r2SCAN+rVV10 run on Cd2GeSiAs4 (space group I-4) finished: highest phonon frequency ω_max = 397 cm-1, highest zone-centre LO frequency = 389 cm-1, DOS-weighted average phonon frequency ωav = 178 cm-1, Debye temperature from the first moment of the phonon density of states = 342 K, width of the largest phonon bandgap = 98 cm-1, zero-point vibrational energy (ZPVE) = 33.2 meV/atom
r2SCAN+rVV10 run on ZnBeTe2 (space group I-42d) finished: highest phonon frequency ω_max = 473 cm-1, DOS-weighted average phonon frequency ωav = 203 cm-1, Debye temperature from the first moment of the phonon density of states = 389 K, width of the largest phonon bandgap = 208 cm-1, zero-point vibrational energy (ZPVE) = 37.7 meV/atom, specific heat at constant volume at 298 K = 0.272 J/(g K)
r2SCAN meta-GGA run on Bi2(SO4)(TeO3)2 (space group C2/c) finished: highest phonon frequency ω_max = 1152 cm-1, highest zone-centre LO frequency = 1152 cm-1, DOS-weighted average phonon frequency ωav = 370 cm-1, Debye temperature from the first moment of the phonon density of states = 711 K, width of the largest phonon bandgap = 201 cm-1, zero-point vibrational energy (ZPVE) = 68.9 meV/atom
r2SCAN meta-GGA run on MgBe2P2 (space group P-3m1) finished: highest phonon frequency ω_max = 591 cm-1, highest zone-centre LO frequency = 571 cm-1, DOS-weighted average phonon frequency ωav = 331 cm-1, Debye temperature from the first moment of the phonon density of states = 636 K, width of the largest phonon bandgap = 35 cm-1, zero-point vibrational energy (ZPVE) = 61.6 meV/atom
r2SCAN+rVV10 run on Cs2ZrSe3 (space group Cmcm) finished: highest phonon frequency ω_max = 308 cm-1, highest zone-centre LO frequency = 308 cm-1, DOS-weighted average phonon frequency ωav = 110 cm-1, Debye temperature from the first moment of the phonon density of states = 211 K, width of the largest phonon bandgap = 20 cm-1, zero-point vibrational energy (ZPVE) = 20.4 meV/atom
r2SCAN meta-GGA run on Sm2US5 (space group Pnma) (remark: may be too low, without LO-TO splitting) finished: highest phonon frequency ω_max = 336 cm-1
r2SCAN meta-GGA run on Zr(C2O4)(OH)2 (space group C2/c) finished: highest phonon frequency ω_max = 3598 cm-1, highest zone-centre LO frequency = 3598 cm-1, DOS-weighted average phonon frequency ωav = 775 cm-1, Debye temperature from the first moment of the phonon density of states = 1487 K, width of the largest phonon bandgap = 1757 cm-1, zero-point vibrational energy (ZPVE) = 144.2 meV/atom
r2SCAN meta-GGA run on Ca2AgRuO6 (space group R3) (remark: may be too low, without LO-TO splitting) finished: highest phonon frequency ω_max = 629 cm-1
r2SCAN meta-GGA run on Cu3AsSe3S (space group Cm) (remark: may be too low, without LO-TO splitting) finished: highest phonon frequency ω_max = 303 cm-1
r2SCAN meta-GGA run on Cd2GeAs4 (space group Pnma) finished: highest phonon frequency ω_max = 285 cm-1, DOS-weighted average phonon frequency ωav = 148 cm-1, Debye temperature from the first moment of the phonon density of states = 284 K, width of the largest phonon bandgap = 30 cm-1, zero-point vibrational energy (ZPVE) = 27.6 meV/atom, specific heat at constant volume at 298 K = 0.277 J/(g K)
r2SCAN meta-GGA run on Ba2AlTaO6 (space group R-3m) finished: highest phonon frequency ω_max = 815 cm-1, DOS-weighted average phonon frequency ωav = 334 cm-1, Debye temperature from the first moment of the phonon density of states = 641 K, width of the largest phonon bandgap = 38 cm-1, zero-point vibrational energy (ZPVE) = 62.2 meV/atom, specific heat at constant volume at 298 K = 0.338 J/(g K)
r2SCAN meta-GGA run on UFe4Al8 (space group I4/mmm) finished: highest phonon frequency ω_max = 402 cm-1, DOS-weighted average phonon frequency ωav = 243 cm-1, Debye temperature from the first moment of the phonon density of states = 467 K, width of the largest phonon bandgap = 0 cm-1, zero-point vibrational energy (ZPVE) = 45.2 meV/atom, specific heat at constant volume at 298 K = 0.423 J/(g K)
r2SCAN+rVV10 run on Y2SeS2 (space group Immm) finished: highest phonon frequency ω_max = 372 cm-1, highest zone-centre LO frequency = 372 cm-1, DOS-weighted average phonon frequency ωav = 180 cm-1, Debye temperature from the first moment of the phonon density of states = 345 K, width of the largest phonon bandgap = 0 cm-1, zero-point vibrational energy (ZPVE) = 33.4 meV/atom
r2SCAN meta-GGA run on BaCuP (space group P-6m2) (remark: may be too low, without LO-TO splitting) finished: highest phonon frequency ω_max = 287 cm-1
r2SCAN meta-GGA run on sodium gallate (NaGaO2) (space group R-3m) finished: highest phonon frequency ω_max = 632 cm-1, highest zone-centre LO frequency = 631 cm-1, DOS-weighted average phonon frequency ωav = 341 cm-1, Debye temperature from the first moment of the phonon density of states = 654 K, width of the largest phonon bandgap = 0 cm-1, zero-point vibrational energy (ZPVE) = 63.4 meV/atom
r2SCAN+rVV10 run on C8H4CuN2O4 (space group Pnma) finished: highest phonon frequency ω_max = 3273 cm-1, DOS-weighted average phonon frequency ωav = 912 cm-1, Debye temperature from the first moment of the phonon density of states = 1749 K, width of the largest phonon bandgap = 1381 cm-1, zero-point vibrational energy (ZPVE) = 169.6 meV/atom, specific heat at constant volume at 298 K = 0.839 J/(g K)
r2SCAN meta-GGA run on titanium monoselenide (TiSe) (space group Pnma) (remark: may be too low, without LO-TO splitting) finished: highest phonon frequency ω_max = 300 cm-1
r2SCAN meta-GGA run on K2SnO2 (space group P2_12_12_1) finished: highest phonon frequency ω_max = 624 cm-1, highest zone-centre LO frequency = 624 cm-1, DOS-weighted average phonon frequency ωav = 216 cm-1, Debye temperature from the first moment of the phonon density of states = 415 K, width of the largest phonon bandgap = 80 cm-1, zero-point vibrational energy (ZPVE) = 40.2 meV/atom
r2SCAN meta-GGA run on tetragonal sodium borohydride (space group P4_2/nmc) finished: highest phonon frequency ω_max = 2465 cm-1, DOS-weighted average phonon frequency ωav = 985 cm-1, Debye temperature from the first moment of the phonon density of states = 1890 K, width of the largest phonon bandgap = 1069 cm-1, zero-point vibrational energy (ZPVE) = 183.2 meV/atom, specific heat at constant volume at 298 K = 1.88 J/(g K)
r2SCAN meta-GGA run on Ba3Ta4O12 (space group Im-3m) (remark: may be too low, without LO-TO splitting) finished: highest phonon frequency ω_max = 803 cm-1
r2SCAN meta-GGA run on Li3SmSb2 (space group P-3m1) (remark: may be too low, without LO-TO splitting) finished: highest phonon frequency ω_max = 402 cm-1
r2SCAN meta-GGA run on AuAsO4 (space group C2/c) finished: highest phonon frequency ω_max = 882 cm-1, highest zone-centre LO frequency = 877 cm-1, DOS-weighted average phonon frequency ωav = 402 cm-1, Debye temperature from the first moment of the phonon density of states = 771 K, width of the largest phonon bandgap = 142 cm-1, zero-point vibrational energy (ZPVE) = 74.7 meV/atom
r2SCAN meta-GGA run on CsIn3F10 (space group Pmma) finished: highest phonon frequency ω_max = 595 cm-1, highest zone-centre LO frequency = 591 cm-1
r2SCAN+rVV10 run on hexagonal boron nitride finished: highest phonon frequency ω_max = 1620 cm-1, highest zone-centre LO frequency = 1620 cm-1, DOS-weighted average phonon frequency ωav = 842 cm-1, Debye temperature from the first moment of the phonon density of states = 1615 K, width of the largest phonon bandgap = 19 cm-1, zero-point vibrational energy (ZPVE) = 156.5 meV/atom; vs expt.: Debye temperature 598 K (hexagonal, calorimetric, two-dimensional Debye model, below about 66 K); BN (cubic, zinc blende, F-43m): zone-centre LO phonon 1305 cm⁻¹ (298 K, Raman scattering)